Crystal  Space group  System  Functional  Remark  Result
C14 SmOs$_{2}$ (10$\bar{1}$0)  -  Sm$_{2}$Os-terminated, with 2 Os beneath  DFT-r2SCAN  -  directionally averaged tensile surface stress 4.3 N/m
Ga2S3  R-3m  (01-15) surface, ending in S over Ga2S  r2SCAN+rVV10  -  directionally averaged tensile surface stress -1.0 N/m
tetragonal spinel copper chromite (110)  -  terminated by half a layer of Cu, with 2 O beneath, from the bulk band edges  DFT-r2SCAN  -  E$_{vac}$ − E$_{VBM}$ 5.05 eV
1T-titanium disulfide  -  Si$_\text{Ti}$ center, in the growth that favours it most  r2SCAN+rVV10 with HSE06 band edges  -  ΔE$_{f}$(q = +2) with the Fermi energy at the VBM 1.30 eV; ΔE$_{f}$(q = +1) with the Fermi energy at the VBM 1.54 eV; ΔE$_{f}$(q = 0) with the Fermi energy at the VBM 0.81 eV; ΔE$_{f}$(q = -1) with the Fermi energy at the VBM 1.49 eV; ΔE$_{f}$(q = -2) with the Fermi energy at the VBM 2.06 eV
barium hexafluorosilicate (BaSiF$_{6}$)  R$\bar{3}$m, #166  self-localized electron  DFT-r2SCAN  -  stabilisation energy of the self-trapped state 0.97 eV; energy level below the conduction band minimum 4.88 eV; lattice distortion energy 3.91 eV; migration barrier 0.97 eV
Fe1 O10 P2 Ti2  P2$_{1}$/c, #14  V$_\text{O}^{0}$ center, site 4e at 0.06 0.75 0.91, O-rich  r2SCAN+U  -  formation enthalpy 4.89 eV
Ba2CuAg  R3m  -  r2SCAN+rVV10  -  calculated 1L band gap 0.00 eV
β-silicon carbide  -  V$_\text{Si}$-C$_\text{Si}$ pair  DFT-HSE06  C_Si–v_Si can rearrange into a lower defect; v_Si can rearrange into a lower defect  binding energy (Fermi level in the middle of the gap, energy cost of separating the pair) 0.46 eV; binding energy (Fermi level at the conduction band minimum, energy cost of separating the pair) 0.34 eV; binding energy (neutral pair from neutral constituents, energy cost of separating the pair) 0.46 eV
pyrite-type copper disulfide (210)  -  terminated by half a layer of S, with half a layer of Cu, half a layer of S and S beneath  DFT-r2SCAN  -  directionally averaged tensile surface stress 1.2 N/m
Cl2 Cu2 O6 Se2 Sr1 (101)  P2$_{1}$, #4  CuCl-terminated, with SeO beneath, from the bulk band edges  DFT-HSE06  -  electron affinity 3.99 eV
anatase titanium dioxide  -  Mg$_\text{Ti}$-Mg$_\text{Ti}$ pair  DFT-HSE06  the host may rearrange around Mg_Ti–Mg_Ti(-1)  metastable (-/2-) thermodynamic transition level above the valence band edge 1.88 eV; metastable (-/2-) thermodynamic transition level below the conduction band edge 1.77 eV
BaSnF6 (barium tin fluoride)  R-3, #148  Nb substitutional on Sn  r2SCAN with HSE06 band edges  -  number of unpaired electrons (q = +1) 0.00; number of unpaired electrons (q = 0) 1; number of unpaired electrons (q = -1) 0.00
Sc-Au-Ga compound Sc$_{3}$AuGa$_{5}$  P$\bar{6}$2m, #189  (11$\bar{2}$1) surface plane, terminated by 2 Ga, with 2 Sc beneath  DFT-r2SCAN  -  E$_{vac}$ − E$_{F}$ 4.24 eV
gallium(II) sulfide (GaS)  P$\bar{6}$m2, #187  -  r2SCAN+rVV10  -  E$_{exf}$ per unit area 15.4 meV Å⁻²; E$_{exf}$ per atom 43 meV atom⁻¹; monolayer ionization potential 6.49 eV; electron affinity (EA) of a single layer 3.69 eV
four-layer hexagonal barium ruthenate (10$\bar{1}$1)  -  Ru-terminated, with O beneath  DFT-r2SCAN  -  E$_{vac}$ − E$_{F}$ 3.15 eV
La1 Mn1 O6 Sb1 (0001)  P312, #149  terminated by half a layer of La, with 3 O beneath  r2SCAN+U  -  γ$_{surf}$ 1.40 J/m²
europium nickel silicide EuNiSi$_{2}$  Cmcm, #63  (110) surface plane, Eu-terminated, with Si beneath  DFT-r2SCAN  -  γ$_{surf}$ 1.28 J/m²
barium niobium oxide Ba$_{2}$Nb$_{5}$O$_{9}$  P4/mmm, #123  dilute Si dopant  DFT-r2SCAN  it replaces Nb; with a chemical potential of -0.64 eV for the replaced atom  E$_{sol}$ relative to the pure solute element 0.67 eV
europium palladium arsenide Eu$_{3}$Pd$_{4}$As$_{4}$  Pmmm, #47  (010) surface plane, EuPd$_{3}$As$_{2}$-terminated, with Eu$_{2}$PdAs$_{2}$ beneath and, on the other side, Eu$_{2}$PdAs$_{2}$-terminated, with EuPd$_{3}$As$_{2}$ beneath  DFT-r2SCAN  -  mean surface excess energy per unit area 1.23 J/m²; average of the principal surface stresses (mean of both faces, tension positive) 0.5 N/m
C1 Dy1 Ru2 Si1 (001)  Cmcm, #63  terminated by half a layer of DySi, with Ru beneath  DFT-r2SCAN  -  γ$_{surf}$ 2.26 J/m²
Ca-Ag-Bi compound CaAgBi  P6$_{3}$mc, #186  (10$\bar{1}$2) surface plane, Ag-terminated, with Bi and 2 Ca beneath and, on the other side, Bi-terminated, with Ag and 2 Ca beneath  r2SCAN+rVV10  -  mean surface excess energy per unit area 0.82 J/m²; average of the principal surface stresses (mean of both faces, tension positive) 0.6 N/m
beta-zirconium nitride bromide  -  V$_\text{Br}$ center  DFT-HSE06  -  (+/0) thermodynamic transition level above the valence band edge 2.27 eV; (+/0) thermodynamic transition level below the conduction band edge 0.10 eV
4H-AlN  P63mc  Mg on Al's site, site 2a at 0 0 0  r2SCAN with HSE06 band edges  further charges may be stable  emission linewidth at 300 K for electron capture by the 0 charge state 0.55 eV
rhombohedral yttrium oxyfluoride (01$\bar{1}$2)  -  OF-terminated, with Y beneath  DFT-r2SCAN  -  filled surface-state level above E$_{v}$ 0.26 eV; directionally averaged tensile surface stress 2.5 N/m
ordered Cd$_{0.8}$Zn$_{0.2}$Te  R3m, #160  F$_\text{Te}$ center, site 3a at 0 0 0.15  DFT-HSE06  -  (+/-) thermodynamic transition level above the valence band edge 1.45 eV; (+/-) thermodynamic transition level below the conduction band edge 0.12 eV
baddeleyite-type tantalum oxynitride  -  V$_\text{Ta}$ center  r2SCAN with HSE06 band edges  -  emission linewidth at 300 K for electron capture by the -3 charge state 0.47 eV
ordered Mg$_{0.5}$Hg$_{0.5}$Se (01$\bar{1}$8)  R3m, #160  terminated by HgSe (out of MgHgSe$_{2}$), with MgHgSe$_{2}$ beneath, from the bulk band edges  DFT-HSE06  -  electron affinity 5.15 eV
cubic Hf3N4  I-43d  N vacancy, in equilibrium with the phases into which the crystal would decompose  r2SCAN with HSE06 band edges  further charges may be stable  ΔH$_{f}$ (E$_{F}$ = E$_{VBM}$ + E$_{g}$/2) 2.50 eV
Al4(P2S6)3  C2  S vacancy, site 4c at 0.08 0.02 0.76  r2SCAN+rVV10 with HSE06 band edges  further charges may be stable  (+/0) thermodynamic transition level above the valence band edge 0.48 eV; (+/0) thermodynamic transition level below the conduction band edge 2.72 eV
ordered Sc$_{0.25}$Ga$_{0.75}$N  Cm, #8  substitutional vanadium on the scandium site  r2SCAN with HSE06 band edges  further charges may be stable  number of unpaired electrons (q = +2) 0.00; number of unpaired electrons (q = +1) 1; number of unpaired electrons (q = 0) 2
Ag2HgGeS4  I-42m  (001) surface, ending in half a plane of Ag over 2 S  DFT-r2SCAN  -  γ$_{surf}$ 0.29 J/m²
fergusonite yttrium tantalate (11$\bar{1}$)  C2/c, #15  O-terminated, with Y beneath  DFT-r2SCAN  -  outward relaxation of surface O atoms relative to the slab center -0.03 Å